Simulation summary

Y3ZrN4 in Cmmm
functional: DFT-r2SCAN
electrical resistivity of a square nanowire 8 nm wide at 300 K (r2SCAN, with any SOC correction): 34.1 μΩ·cm
Drude relaxation time at 300 K (r2SCAN, with any spin-orbit correction): 12.9 fs
phonon contribution to the electrical resistivity at 77 K (Ziman formula): 0.97 μΩ·cm
plasma frequency (r2SCAN, with any SOC correction): 4.80 eV
temperature coefficient of the phonon-limited resistivity at 300 K (r2SCAN, with any spin-orbit correction): 0.468 % per K
resistivity along the most resistive direction divided by that along the least resistive (r²SCAN, any spin-orbit correction included): 1.03